* Be₂As₂O₇ in No. 2, temperature: 300: self-consistent phonons (a learned potential corrected by r²SCAN, on DFT's structure as the potential relaxed it when warm) lowest static frequency in the superlattice at 300 K by SCPH in a potential corrected to r2SCAN 124 cm⁻¹, static frequency of the softest mode that doubles the cell at 300 K by SCPH in a potential corrected to r2SCAN 135 cm⁻¹, static frequency of the lowest optical mode at Γ at 300 K by SCPH in a potential corrected to r2SCAN 202 cm⁻¹, static frequency of the lowest optical mode at Γ, if it's polar, at 300 K by SCPH in a potential corrected to r2SCAN 202 cm⁻¹, anharmonicity σ, with zero-point motion, at 300 K by SCPH in a potential corrected to r2SCAN 0.20, volume at 300 K by SCPH in a potential corrected to r2SCAN 8.81 Å³ per atom